Computed values

amorphous SiOCN (hydrogen content 11 at.%, cell composition Si40O40N18C10H14), reaction Si-N + H2S → Si-SH + H-N of one molecule with one Si-N bond, at one 1.72 Å bond picked for a low transition state, with the attacked Si bonded to 1 O and 3 N, and the leaving N to 1 H and 2 Si at angles of 116° and 116° to the bond, with the molecule beside it, before it reacts by r²SCAN+rVV10 (remark: the glass is a bond-switching model) -> distance from the attacked Si to the leaving N 1.73 Å, distance from the attacked Si to the molecule's S 3.80 Å, distance from the molecule's S to the transferred H 1.35 Å, distance from the leaving N to the transferred H 2.31 Å